Simulation summary

Formula, Space group, System, measured, Theory, Remark, Result
ordered Ga0.5Al0.5As0.5Sb0.5, No. 160, +1% isotropic strain within the (0001) plane, -, DFT (PBE), without LO-TO splitting, highest phonon wavenumber at q = 0 (without LO–TO splitting) 339 cm^-1
ordered RuGe0.25Si0.75, No. 146, -, -, GW (G0W0@PBE), -, theoretical E_gap 0.38 eV
rock-salt LaAs, Fm-3m, -, bulk modulus = 92 GPa, r2SCAN meta-GGA, -, incompressibility 70 GPa
Rb-Au-Sn compound Rb4Au7Sn2, No. 166, "+2.25% (11-20) biaxial strain, out-of-plane dimension fixed", -, DFT (PBE), -, electronic DOS in a window of about ±0.4 eV centered on the Fermi energy 0.271 states/eV per atom; E_strained − E_unstrained 7.034 meV atom⁻¹; ⟨σ∥⟩ (tension positive) 1.486 GPa
ordered Sn0.5Si0.5C, No. 186, -0.8% isotropic strain within the (0001) plane, -, DFT (PBE), -, mean atomic volume 13.2 Å³/atom
TiSiO4, P63mc, -, -, DFT (PBE), without LO-TO splitting, highest phonon wavenumber at q = 0 (without LO–TO splitting) 1106 cm^-1
ScCu2GaO4 (scandium copper gallium oxide), No. 164, -, -, r2SCAN meta-GGA, -, stiffness matrix element C33 450.2 GPa; stiffness matrix element C44 25.71 GPa; VRH Poisson's ratio 0.347; longitudinal sound velocity vl (polycrystalline) 6.552 km/s; polycrystalline shear wave velocity 3.173 km/s; ΘD (elastic) 466.3 K
La5YO9 (lanthanum yttrium oxide), No. 156, -, -, SevenNet-0 (machine-learned potential), -, incompressibility 112 GPa
Mn-Fe-Co compound MnFeCo2, No. 44, -1.2% isotropic strain within the (001) plane, -, DFT (PBEsol), -, electronic DOS in a window of about ±0.2 eV centered on the Fermi energy 1.017 states/eV per atom; average Fermi velocity 2.771 10⁵ m/s; spin polarization near EF 13.60 %; maximum local spin moment 2.649 Bohr magnetons; ⟨σ∥⟩ (tension positive) -5.324 GPa
PtNi7Si8, Cm, -, -, DFT (PBE), -, length of lattice vector a 11.39 angstrom; unit cell dimension b 6.743 angstrom; c-axis length 5.265 angstrom; ρ 6.819 g/cm3; average nearest-neighbor distance ⟨dNN⟩ 2.304 angstrom; conventional unit cell angle β 90.12 deg
SnS (tin sulfide), -, two-dimensional structure, -, DFT (PBE), -, E_vac − E_VBM 4.63 eV
Cs3La3Si2Cl4, No. 9, -, -, DFT (PBE), doubtful, electron band mass 0.84 mₑ